Computed values

formula; symmetry; case; theory; result; experiment
monoclinic CdCuF3; P2/m, No. 10; -; PBE; "mass density 4.450 g/cc; ⟨dNN⟩ 1.976 Å; unit-cell edge length a 4.281 Å; unit-cell parameter b 3.595 Å; lattice parameter c 5.851 Å; cell angle beta (conventional cell) 105.1 deg"; -
GaAlSb2; P-4m2; -; LDA; "mass density 4.986 g/cc; ⟨dNN⟩ 2.636 Å; unit-cell edge length a 4.312 Å; lattice parameter c 6.093 Å; mean bond length between the Sb site and its 4 nearest neighbours 2.640 Å"; -
tetragonal Fe4Co3Pd; P4/mmm, No. 123; ordering with P4/mmm symmetry, 33% of pairs unlike; LDA; "mass density 9.403 g/cc; ⟨dNN⟩ 2.398 Å"; -
orthorhombic W3Ta3PtAg; Pmmm, No. 47; -; r²SCAN; "mass density 17.47 g/cc; ⟨dNN⟩ 2.772 Å; unit-cell edge length a 3.435 Å; unit-cell parameter b 4.416 Å; lattice parameter c 8.757 Å; mean bond length between the Ta site and its 12 nearest neighbours 2.900 Å"; -
inverse perovskite La3InN; -; biaxial ε∥ = +2.4%, (001) plane; PBEsol; "mass density 6.732 g/cc; ⟨dNN⟩ 2.759 Å; distance from indium to the closest atom in its first coordination shell 3.603 Å; maximum first-shell In–neighbour separation r_max 3.667 Å; relative change in the (001) interplanar spacing -1.168 %"; unstrained La3InN (cubic, Pm-3m): density 6.821 g/cm³ (calculated from X-ray lattice parameter)
tetragonal TiTaC2; P4/mmm, No. 123; -; r²SCAN; "mass density 9.814 g/cc; ⟨dNN⟩ 2.201 Å; unit-cell edge length a 3.118 Å; lattice parameter c 4.402 Å; mean bond length between the Ti site and its 6 nearest neighbours 2.203 Å"; -
orthorhombic ZnTe2O5; Pbcn, No. 60; -; PBEsol; "mass density 5.750 g/cc; ⟨dNN⟩ 1.923 Å; unit-cell edge length a 7.263 Å; unit-cell parameter b 10.72 Å; lattice parameter c 5.946 Å; mean bond length between the Te site and its 3 nearest neighbours 1.935 Å"; -
orthorhombic SbB5N6; Amm2, No. 38; -; PBE+D3(BJ); "mass density 3.418 g/cc; ⟨dNN⟩ 1.502 Å; unit-cell edge length a 6.574 Å; unit-cell parameter b 2.603 Å; lattice parameter c 14.75 Å; mean bond length between the Sb site and its 3 nearest neighbours 1.976 Å"; -
cubic Pd3Cd7; Im-3m, No. 229; -; r²SCAN; "mass density 8.739 g/cc; ⟨dNN⟩ 2.768 Å; unit-cell edge length a 9.438 Å; average distance from the Cd site to the atoms in its nearest-neighbour shell 2.863 Å"; -
trigonal Hg2Zn2Sb2BrCl; P3m1, No. 156; -; PBEsol; "mass density 6.138 g/cc; ⟨dNN⟩ 2.600 Å; unit-cell edge length a 4.430 Å; lattice parameter c 14.18 Å; mean bond length between the Sb site and its 4 nearest neighbours 2.609 Å"; -
trigonal GeReS2Se2; P3m1, No. 156; -; rev-vdW-DF2; "mass density 6.584 g/cc; ⟨dNN⟩ 2.464 Å; unit-cell edge length a 3.473 Å; lattice parameter c 11.61 Å; mean bond length between the Ge site and its 6 nearest neighbours 2.489 Å"; -
hexagonal YH3O3; P63/m, No. 176; -; PBE; "mass density 3.753 g/cc; ⟨dNN⟩ 1.180 Å; unit-cell edge length a 6.356 Å; lattice parameter c 3.539 Å; mean bond length between the Y site and its 15 nearest neighbours 2.572 Å"; density 3.81 g/cm³ (hexagonal), a = 6.27, c = 3.55 Å (hexagonal)
PbOSe; P213; -; PBEsol; "mass density 8.661 g/cc; ⟨dNN⟩ 2.430 Å; unit-cell edge length a 6.142 Å; mean bond length between the Pb site and its 3 nearest neighbours 2.240 Å"; -
cubic BaTaSbO6; F-43m, No. 216; -; PBEsol; "mass density 7.100 g/cc; ⟨dNN⟩ 2.074 Å; unit-cell edge length a 7.945 Å; mean bond length between the Ba site and its 12 nearest neighbours 2.809 Å"; -
rhombohedral Sr2OS; R-3m, No. 166; -; PBE; "mass density 4.144 g/cc; ⟨dNN⟩ 2.764 Å; unit-cell edge length a 3.965 Å; lattice parameter c 19.72 Å; mean bond length between the S site and its 6 nearest neighbours 2.941 Å"; -
hexagonal InSn; P63/mmc, No. 194; -; PBEsol; "mass density 6.931 g/cc; ⟨dNN⟩ 3.046 Å; unit-cell edge length a 4.475 Å; lattice parameter c 6.453 Å; mean bond length between the In site and its 8 nearest neighbours 3.091 Å"; -
tetragonal CaGa2Si2; P4mm, No. 99; -; PBEsol; "mass density 3.333 g/cc; ⟨dNN⟩ 2.637 Å; unit-cell edge length a 4.077 Å; lattice parameter c 7.063 Å; mean bond length between the Ga site and its 10 nearest neighbours 2.844 Å"; -
trigonal tin monocarbide; P3m1, No. 156; -; LDA; "mass density 6.974 g/cc; ⟨dNN⟩ 2.161 Å; unit-cell edge length a 3.529 Å; lattice parameter c 28.85 Å; mean bond length between the Sn site and its 4 nearest neighbours 2.162 Å"; -
hexagonal iron monosilicide; P63/mmc, No. 194; hexagonal wurtzite as starting point; PBEsol; "mass density 4.616 g/cc; ⟨dNN⟩ 2.255 Å; unit-cell edge length a 3.932 Å; lattice parameter c 4.511 Å; min. NN distance for Fe 2.255 Å"; FeSi (cubic, P213): density 6.1 g/cm³ (298 K)
orthorhombic Pb2Si; Imm2, No. 44; -; r²SCAN; "mass density 7.308 g/cc; ⟨dNN⟩ 2.739 Å; unit-cell edge length a 4.500 Å; unit-cell parameter b 13.66 Å; lattice parameter c 6.544 Å; mean bond length between the Pb site and its 4 nearest neighbours 2.846 Å"; -
monoclinic W2TiRuO8; P2/m, No. 10; -; PBE; "mass density 8.017 g/cc; ⟨dNN⟩ 1.959 Å; unit-cell edge length a 4.826 Å; unit-cell parameter b 2.871 Å; lattice parameter c 9.638 Å; cell angle beta (conventional cell) 91.35 deg"; -
rhombohedral ZnPbSe2; R-3m, No. 166; -; PBEsol; "mass density 7.778 g/cc; ⟨dNN⟩ 2.768 Å; unit-cell edge length a 3.988 Å; lattice parameter c 20.02 Å; mean bond length between the Zn site and its 6 nearest neighbours 2.683 Å"; -
3C-germanium carbide; -; biaxial ε∥ = -2.25%, (110) plane; PBEsol; "mass density 6.136 g/cc; ⟨dNN⟩ 1.942 Å; distance from germanium to the closest atom in its first coordination shell 1.942 Å; maximum first-shell Ge–neighbour separation r_max 1.963 Å; relative change in the (110) interplanar spacing 0.884 %"; -
hexagonal In2GaAlSe6; P-6m2, No. 187; -; PBEsol; "mass density 5.470 g/cc; ⟨dNN⟩ 2.565 Å; unit-cell edge length a 4.171 Å; lattice parameter c 16.12 Å; average distance from the Se site to the atoms in its nearest-neighbour shell 2.602 Å"; -
trigonal ordered GaP0.5As0.5; P3m1, No. 156; -; PBE; "mass density 4.580 g/cc; ⟨dNN⟩ 2.414 Å; unit-cell edge length a 3.964 Å; lattice parameter c 6.536 Å; mean bond length between the Ga site and its 4 nearest neighbours 2.436 Å"; -
Ti2AlN3; C2/m; -; r²SCAN; "mass density 4.976 g/cc; ⟨dNN⟩ 2.032 Å; unit-cell edge length a 9.362 Å; unit-cell parameter b 4.181 Å; lattice parameter c 5.912 Å; cell angle beta (conventional cell) 108.2 deg"; -
hexagonal Mg10ZnPb; P-62m, No. 189; -; PBEsol; "mass density 3.232 g/cc; ⟨dNN⟩ 3.064 Å; unit-cell edge length a 5.496 Å; lattice parameter c 10.12 Å; mean bond length between the Zn site and its 12 nearest neighbours 3.098 Å"; -
hexagonal EuCo3Ag2; P6/mmm, No. 191; -; PBEsol; "mass density 9.383 g/cc; ⟨dNN⟩ 2.624 Å; unit-cell edge length a 5.053 Å; lattice parameter c 4.357 Å; mean bond length between the Eu site and its 18 nearest neighbours 3.197 Å"; -
PtFeNiAl; F-43m; -; PBE; "mass density 10.50 g/cc; ⟨dNN⟩ 2.586 Å; unit-cell edge length a 5.971 Å; mean bond length between the Pt site and its 8 nearest neighbours 2.586 Å"; -
LiCl; P63/mmc; -; PBE; "mass density 2.067 g/cc; ⟨dNN⟩ 2.573 Å; unit-cell edge length a 3.599 Å; lattice parameter c 6.070 Å; mean bond length between the Cl site and its 6 nearest neighbours 2.573 Å"; LiCl (rock salt, Fm-3m): density 2.073 g/cm³ (295 K, X-ray density)
infinite-layer CaCoO2; P4/mmm, No. 123; -; PBEsol; "mass density 4.880 g/cc; ⟨dNN⟩ 2.016 Å; unit-cell edge length a 3.737 Å; lattice parameter c 3.192 Å; mean bond length between the Co site and its 4 nearest neighbours 1.869 Å"; -
cubic Cs2TaNbO6; Fm-3m, No. 225; -; PBEsol; "mass density 7.667 g/cc; ⟨dNN⟩ 2.219 Å; unit-cell edge length a 8.197 Å; mean bond length between the Cs site and its 12 nearest neighbours 2.898 Å"; -